DFT results

At the unimolecular rate theory on CCSD(T)//PBE0-D3(BJ) level, gaseous TiBr3 (10 Pa in 100 Pa of N2) (remark: the same calculation in ωB97M-V missed its lab check on main-group rates) shows a log10 of an upper bound on the total one-step unimolecular decomposition rate in s⁻¹ at 100 °C of -37.1, a log10 of an upper bound on the total one-step unimolecular decomposition rate in s⁻¹ at 200 °C of -26.6, a log10 of an upper bound on the total one-step unimolecular decomposition rate in s⁻¹ at 300 °C of -19.8 and a log10 of an upper bound on the total one-step unimolecular decomposition rate in s⁻¹ at 400 °C of -15.2.